First-principles data

compound  symmetry  functional  unscreened Drude ħω_p [eV]  minimum unscreened plasma energy over polarizations [eV]  first (lowest) plasmon energy [eV]  solar absorptance of an opaque sample [%]  T_vis of a 10 nm film [%]  hyperbolic bandwidth [eV]
MoCoZn2  P4mm  r²SCAN  4.56  3.34  15.42  42  15  0.00